Computed values

Q: What does r²SCAN+rVV10 give for a single Ni adatom at a triangular-microfacet step edge (B step) on the (111) face of Ir (remark: this method missed its lab check on metal adatoms; the program warned about an electronic state)?
A: The adsorption energy of the adatom attached to the step from the lower terrace, free-atom reference (negative = bound) is -4.814 eV.

Q: What does DFT (r2SCAN) give for osmium at the magnesium position in rock-salt magnesium oxide (total magnetic moment 2 μB for q = +2 and 1 μB for q = +1) (remark: such energies were too low in their lab check)?
A: The vertical optical emission energy, conduction band to defect, charge +2 before capture is 2.74 eV, the optical ionization energy (vertical) for electron detrapping from charge +1 is 4.97 eV, the photon energy of vertical emission on hole capture at charge +1, if radiative is 0.72 eV and the vertical valence-band-to-defect transition energy, initial charge +2 is 2.95 eV.

Task: estimate the HSE06 on r²SCAN geometries result for an O atom (bonded to 3 In; to 3 In and 1 Ga without the defect; 2.39 Å from the defect) at interstitial H (charge +1; as a hydroxyl; nearest metals Ga at 2.5 Å, In at 2.5 Å, In at 2.6 Å, In at 2.6 Å and In at 3.1 Å) in In-Ga-O in the amorphous phase (In:Ga at. ratio 3:1) (remark: such values missed their lab check; a learned potential made the glass).
Answer: ¹⁷O quadrupolar coupling constant C_Q 4.04 MHz

Q: What does DD-PBE0 on HSE06 geometries give for the beryllium-vacancy pair (Be<sub>Al</sub>–v<sub>N</sub>) in 2H-aluminum nitride (charge +1, spin 1/2, about Cs symmetry, nucleus: N with 4 Al at 1.85 to 1.91 Å, 1.85 Å from the atom with the most spin, mean of 2 alike)?
A: The isotropic hyperfine parameter A<sub>iso</sub> of ¹⁴N is 5.64 MHz, the nitrogen-14 anisotropic hyperfine parameter (A∥ − a)/2 is 1.47 MHz, the ¹⁴N NQCC is 0.49 MHz and the N↑ − N↓ in the atom's Voronoi cell is 0.027 electrons.

Task: estimate the r²SCAN ΔSCF on r²SCAN+rVV10 geometries result for a surface Zn atom (bonded to 3 O, and to Cl of the adsorbate; 2.6 Å below the adsorbate-free surface's top heavy atom) beside reacted TiCl4 (split into Cl3Ti (on F, O and Zn) and Cl (on Zn)) on fluorinated w-ZnO(10-10), 11.9 F nm⁻² (at a coverage of 0.75/nm²) (remark: its lab check passed, but had no case like this; the surface is metastable, as it has a lower form; other products may be lower).
Answer: ΔBE(Zn 2p3/2) vs. the substrate peak 0.25 eV, Zn 2p3/2 BE shift from the substrate line (initial-state part only) 0.15 eV and final-state contribution to the Zn 2p3/2 core-level shift relative to the substrate peak 0.10 eV

Task: estimate the r²SCAN+rVV10 result for the band of the bend of GeH bonded to three Ge (2 modes per cell) at the reacting site after the step AsH3(g) → AsH2* + H* (at the two atoms of one dimer (bare Ge and bare Ge)) on clean Si(001)-2×1, with its top two layers of Ge (in-plane cell area of 2.4 nm²) (remark: the product may have lower forms).
Answer: lowest harmonic normal-mode frequency within the band 549 1/cm and harmonic vibrational frequency of the band's highest mode 561 1/cm

Task: estimate the HSE06 ΔSCF on r²SCAN geometries result for an In atom (with a share of the trapped electrons; neighbours O at 2.11, 2.11 and 2.24 Å; nearest metal In at 2.91 Å; 3.6 Å from the defect) at an O vacancy holding one H (charge -1; as H on metal; the missing O was bonded to 1 In and 2 Ga; nearest metals Ga at 1.9 Å, Ga at 1.9 Å, Zn at 3.0 Å, Ga at 3.1 Å and Ga at 3.2 Å) in non-crystalline In–Ga–Zn oxide with [In]:[Ga]:[Zn] = 1:2:1 (remark: not checked against measurements; a learned potential made the glass; it may ionize in a larger cell; metals trap two of the electrons, and in HSE06 such forms are almost never as stable as charge +1; includes a lasting rearrangement of the glass; without the cell's charged background, about 0.2 eV higher per unit of positive charge).
Answer: In 3d core-level shift (CLS) from the mean In binding energy in the pristine film -0.87 eV

Q: What does DFT (r2SCAN) give for an O atom (bonded to 1 Ga and 3 Zn; 2.91 Å from the defect) at an O vacancy holding one H (charge +1; as H on metal; the missing O was bonded to 1 Ga and 3 Zn; nearest metals Zn at 1.8 Å, Zn at 1.9 Å, Zn at 2.8 Å, Ga at 3.0 Å and Zn at 3.2 Å) in Ga-Zn-O in the amorphous phase (Ga:Zn at. ratio 1:2) (remark: not checked against measurements; a learned potential made the glass; includes a lasting rearrangement of the glass; without the cell's charged background, about 0.2 eV higher per unit of positive charge; with the core hole its sign may differ)?
A: The O 1s binding energy shift in the initial-state approximation, relative to the O mean in the pristine film is -0.04 eV and the defect-induced initial-state shift in the O 1s binding energy of the same atom is -0.04 eV.

Task: estimate the r²SCAN+rVV10 result for the reaction Zr-O-H* + ZrCl4 → Zr-O-ZrCl3* + HCl (next cycle's ligand exchange; following O-H* + ZrCl4 → O-ZrCl3* + HCl and then O-ZrCl3* + H2O → O-ZrCl2(OH)* + HCl and then O-ZrCl2(OH)* + H2O → O-ZrCl(OH)2* + HCl and then O-ZrCl(OH)2* + H2O → O-Zr(OH)3* + HCl; the grafted Zr is bonded to one O and one OH of the surface) on OH-terminated α-cristobalite SiO<sub>2</sub>(101) with 4.9 OH nm⁻² as single silanols (in-plane supercell area of 1.63 nm²).
Answer: change in zero-point energy from the adsorbed initial state to the transition state -0.09 eV, zero-point energy correction to the transition-state energy relative to the separated reactants -0.08 eV, zero-point correction to the adsorption energy of the unreacted molecule 0.02 eV and ZPE correction to the reaction energy from separated reactants to separated products -0.10 eV

Task: estimate the r²SCAN molecular dynamics result for the recoil ejection of F from the surface of m-HfO<sub>2</sub>(-111) bearing 2.3 nm⁻² terminal and 2.3 nm⁻² bridging OH, then dosed with 0.8 nm⁻² HF (individual trajectory of fluorine recoiling perpendicularly outward from 0.16 Å below the slab's highest atom, initial kinetic energy 8.036 eV, 1 F–Hf bond to the surface, 0 K, 1.31 nm² cell).
Answer: kinetic energy of F along the surface normal at t = 6.12 fs 6.89 eV, kinetic energy of F along the surface normal at t = 12.89 fs 5.51 eV, kinetic energy of F along the surface normal at t = 19.12 fs 4.63 eV, kinetic energy of F along the surface normal at t = 27.3 fs 3.87 eV, kinetic energy of F along the surface normal at t = 36.16 fs 3.34 eV and kinetic energy of F along the surface normal at t = 43.66 fs 3.03 eV

Q: What does DFT (r2SCAN) give for an oxygen vacancy close to the interface between amorphous SiO<sub>2</sub> and (-201) β-Ga<sub>2</sub>O<sub>3</sub> (1.0 Å deep, β-Ga<sub>2</sub>O<sub>3</sub> side of interface 1) (remark: one site in one model; the same calculation in HSE06 missed its lab check)?
A: The (+2/0) charge transition level above the VBM of β-Ga<sub>2</sub>O<sub>3</sub> is 1.54 eV.

Q: What does hybrid DFT (HSE06) give for Ca on Ga's site next to Cd on Ga's site in wurtzite GaN (P63mc) (in its lowest form at each charge) (remark: the spin is unsure; not checked against measurements)?
A: The defect relaxation volume in charge state +1 at E<sub>F</sub> = E<sub>VBM</sub> is 20.3 Å^3, the relaxation volume for q = +1, E<sub>F</sub> at the CBM is 26.4 Å^3, the change in formation energy per unit tensile biaxial strain in the (001) plane for charge state +1 with the Fermi level at the valence band maximum is -446 meV/%, the lowest slope of formation energy vs. tensile strain among defect orientations, uniaxial stress along [100], charge +1, Fermi level at the valence band maximum is -173 meV/% and the maximum strain derivative of the defect formation energy over orientations, uniaxial tension along [100], charge state +1, Fermi level at the VBM is -112 meV/%.

Q: What does RPBE//rev-vdW-DF2 give for the reaction AlH(Me-amd)* → AlH* + Me-amd* on Al/Cu-terminated η2-CuAl(001) (axes b < c < a) (Me-amd: N,N'-dimethylacetamidinate)?
A: The forward activation barrier from the adsorbed reactant is 0.71 eV.

Q: What does ωB97M-V/SMD//B3LYP-D4 give for the reaction of HF with Zr(OH)<sub>3</sub>–OZr(OH)<sub>3</sub> (model compound for ZrO<sub>2</sub>) that cleaves the Zr–O linkage in aqueous solution (1 further explicit water, [etchant] = 1 M, path with the metal binding the incoming group first) (remark: this method missed its lab check; the change with temperature is unreliable; rough, as its top isn't a saddle; the metal has fewer neighbors than in many solids, so may react far more easily than its film; the metal may hold too few waters; ωB97M-V's barriers on metals are below measured ones; forms with a further bridge, which can be much lower, were left out)?
A: The effective activation Gibbs energy at 80 °C (maximum rise above the lowest preceding minimum, reactants included) is 56.4 kJ/mol and the log10 of the reaction rate per bond in 1/s from the Eyring equation at 80 °C with 1 M etchant is 4.5.

Task: estimate the r²SCAN+rVV10 result for a surface Zr atom (bonded to 7 O, and to N of the adsorbate; 1.4 Å below the adsorbate-free surface's top heavy atom) beside the adsorbed product of the step O-H* + Ta(NMe2)5 → O-Ta(NMe2)4* + HNMe2 on hydroxylated monoclinic ZrO<sub>2</sub>(001) surface (7.5 bridging OH/nm²) (at a coverage of 0.93/nm²) (remark: the product may have lower forms).
Answer: shortest Zr-O bond distance 2.03 Å, largest bonded Zr–O distance 2.35 Å and r(Zr_surf–N_ads) 2.66 Å

Task: estimate the hybrid DFT (HSE06) result for a single O vacancy near where Al<sub>2</sub>O<sub>3</sub> meets the Ga-terminated (001) face of GaAs (0.1 Å into the amorphous Al2O3 from interface 2, the lower cation-terminated (001) face of GaAs against Al2O3, at a site bonded to 1 Al + 2 Ga) (remark: one site in one model).
Answer: net spin moment of the cell at charge 0 0.00 μ_B and d(Ga–Ga), shortest across the vacancy in the 0 charge state 2.59 Å

Q: What does harmonic transition-state theory on optB88-vdW//rev-vdW-DF2 give for hydrogen loss from adsorbed HN(CH<sub>3</sub>)<sub>2</sub> (HN(CH<sub>3</sub>)<sub>2</sub>* → N(CH<sub>3</sub>)<sub>2</sub>* + H*) on the Ni/Si-terminated NiSi(010) slab with bulk axes b < a < c (remark: the same calculation in rev-vdW-DF2 missed its lab check on barriers)?
A: The log10 of the rate constant of the forward reaction in s⁻¹ at 200 °C is 8.4, the log10 of the rate constant of the forward reaction in s⁻¹ at 300 °C is 9.2, the log10 of the rate constant of the forward reaction in s⁻¹ at 400 °C is 9.7, the log10 of the backward rate constant in site⁻¹ s⁻¹ at 300 °C and unit coverages is 6.2 and the log10 of the reaction probability per gas-surface collision at 300 °C is 0.0.

Task: estimate the PBEsol on HSE06 geometries result for the magnesium-vacancy pair (Mg<sub>Ti</sub>–v<sub>O</sub>) in rutile (titanium dioxide) (charge -1, spin 1/2, about C1 symmetry, nucleus: Ti with 6 O at 1.88 to 2.02 Å, 2.93 Å from the atom with the most spin).
Answer: N↑ − N↓ in the atom's Voronoi cell 0.090 electrons

Q: What does DFT (r2SCAN) give for an O atom (bonded to 1 In, 1 Ga and 1 Zn; 3.74 Å from the defect) at an O vacancy with one H 3.2 Å away (charge -1; as H on metal; the missing O was bonded to 2 In, 1 Ga and 1 Zn; the metals nearest to the vacant site are Ga at 1.5 Å, In at 1.9 Å, In at 2.1 Å, Ga at 3.7 Å and In at 3.8 Å) in amorphous In-Ga-Zn oxide (In:Ga:Zn = 4:1:1) (remark: such values missed their lab check; a learned potential made the glass; it may ionize in a larger cell; metals trap two of the electrons, and in HSE06 such forms are almost never as stable as charge +1; includes a lasting rearrangement of the glass)?
A: The ¹⁷O quadrupolar coupling constant C_Q is 3.33 MHz and the electric field gradient asymmetry parameter is 0.39.

Q: What does r²SCAN-D4//ωB97X-D3(BJ) give for e⁻ + AsH<sub>2</sub>(hmds) → AsH<sub>2</sub> + hmds⁻ (gas-phase DEA) (hmds: bis(trimethylsilyl)amido) (remark: not checked against measurements)?
A: The thermochemical threshold E<sub>th</sub>(0 K) is 0.19 eV.

Task: estimate the r²SCAN+rVV10//rev-vdW-DF2 result for N<sub>2</sub>H<sub>4</sub>(ads) → NH<sub>2</sub>NH(ads) + H(ads) on Mo(110) at an I precoverage of 6.2 nm⁻² (in-plane cell area 1.12 nm²) (remark: the same calculation in rev-vdW-DF2 missed its lab check on clean surfaces' barriers; any barrier to entering the layer is left out).
Answer: E<sub>a</sub>,app (from the gas-phase reactant) -0.41 eV

Q: What does RPBE on rescaled PBEsol geometries give for the Si adatom on the (111) surface of copper (Cu) (Fm-3m, No. 225) (unreconstructed vicinal (557), A steps (close-packed, square microfacet), 12.4 Å terraces, Si at the step, one per 7.6 Å of step, bonded to 2 step-foot, 2 step-edge and 1 terrace Cu) (remark: not checked against measurements)?
A: The energy relative to the most stable terrace site is -0.89 eV.

Q: What does DFT (r2SCAN) give for a Zn atom (bonded to 4 O; 3.90 Å from the defect) at interstitial H (charge +1; as a hydroxyl; nearest metals Zn at 2.4 Å, Zn at 2.5 Å, Zn at 2.6 Å, In at 2.7 Å and Zn at 3.0 Å) in amorphous In-Zn oxide (In:Zn = 1:2) (remark: such values missed their lab check; a learned potential made the glass)?
A: The ⁶⁷Zn quadrupole coupling C_Q (eQV_zz/h) is 16.2 MHz and the electric field gradient asymmetry parameter is 0.37.

Q: What does LAK on r²SCAN+rVV10 geometries give for Ge-doped 2H-MoSe<sub>2</sub> (P63/mmc) with 2.08% of Se sites substituted (6.7×10²⁰ cm⁻³) (layered bulk crystal, periodic neutral dopants, pristine r2SCAN+rVV10 cell, no SOC) (remark: not checked against measurements)?
A: The energy of the conduction-band valley on the K→H line at 0.25 of its length relative to the CB minimum, undoped host is 0.172 eV, the doped-minus-undoped energy of the conduction valley at 0.25 of the way from K to H relative to the conduction band edge is -0.002 eV and the depth of the K hole valley below the top of the valence band in the undoped host is 0.313 eV.